DFT results

r2SCAN+rVV10 gives H2 adsorbed on Cu2O(100) with 5.6 bridging OH per nm² (a model of copper's native oxide), carrying the product of Ru(EtCp)2 → C14H17Ru* + H* (by C-H scission, and then H2O leaves to the gas, taking the surface's OH with it) (1.43 nm² cell) (remark: the precursor's own reaction is doubtful; the reference surface relaxed to a lower form) a d$_{min}$(H_molecule–O_surface) of 2.50 Å and a net Bader charge of the adsorbed molecule of 0.00 e.

hybrid DFT (HSE06) gives an O atom (bonded to 1 Al at 1.81 Å and 2 Zr at 2.12 to 2.14 Å; 0.1 Å into the amorphous Al2O3 from the interface) in a stack of a-ZrO$_2$-coated a-Al$_2$O$_3$ (remark: one small model of the interface) a ground-state O partial charge from intrinsic atomic orbitals of -0.85 e.